Within r²SCAN, CdY4Se7 (Cm) (remark: without LO-TO splitting) is found to have a top optical phonon of 219 cm⁻¹.
SnSi2Ge3 (P3m1) was studied in r²SCAN (remark: without LO-TO splitting), where its top optical phonon equals 394 cm⁻¹.
Within HSE, Zr2CoSi2 (Immm) (on the lattice of Zr2PdSi2) is found to have a density of states within about 0.2 eV of the Fermi level of 0.440 states/eV per atom.
Within GGA-PBEsol, MnAgZnIn (P4mm) (-1.5% uniaxial strain along [110]) (remark: doubtful: it relaxed to a cell whose proportions differ from the given one's by over 8%) is found to have a net moment of 0.69 μB per atom.
MoSi2-type Au2Al (+1% biaxial strain in the (001) plane) was studied in DFT-LDA, where its density of states within about 0.2 eV of the Fermi level equals 0.238 states/eV per atom, its mean Fermi velocity equals 11.68 10⁵ m/s, its energy relative to the unstrained cell equals 1.689 meV/atom and its mean in-plane stress, positive in tension equals 1.596 GPa.
Within r2SCAN+rVV10, CaRhNi (Imma) is found to have a volume of 16.0 Å³ per atom.
Y2Rh3Cu (R-3m) was studied in MACE-MPA-0 (machine-learned potential), where its bulk modulus equals 124 GPa.
SrMg2N2 (P-3m1) (+1.5% uniaxial strain along [1-100]) was studied in MN12-SX, where its calculated smallest direct gap equals 3.053 eV.
PdCuZnAl (P4mm) was studied in SCAN, where its density of states within about 0.2 eV of the Fermi level equals 0.267 states/eV per atom and its mean Fermi velocity equals 10.20 10⁵ m/s.
RbVBr6 (C2/m) (on the lattice of RbVCl6) was studied in GGA-PBEsol, where its mean distance to the nearest neighbour equals 2.524 Å and its mean distance from the Br site to its first shell of neighbours equals 2.403 Å.
InAl3Sb2As2 (Cm) (+1.6% biaxial strain in the (010) plane, other dimensions held) was studied in PET-MAD-S 1.6+D3(BJ) (machine-learned potential), where its energy relative to the unstrained cell equals 5.874 meV/atom and its mean in-plane stress, positive in tension equals 2.111 GPa.
Within PET-OMAD-S+D3(BJ) (machine-learned potential), YInCu2O4 (P-6m2) (2 + 2 superlattice) is found to have a bulk modulus of 130 GPa.
Within GGA-PBEsol, antiperovskite Co3ZnC is found to have a net moment of 0.20 μB per atom.
Within revPBE0, CoNbO3 (R-3) is found to have a volume of 11.3 Å³ per atom.
Within GGA-PBEsol, NaBiTi2O6 (R3) (remark: without LO-TO splitting) is found to have a top optical phonon of 799 cm⁻¹.
ScAgZnAl (F-43m) (+3% biaxial strain in the (001) plane) was studied in GGA-PBEsol, where its mean Fermi velocity equals 7.239 10⁵ m/s, its energy relative to the unstrained cell equals 7.731 meV/atom and its mean in-plane stress, positive in tension equals 2.828 GPa.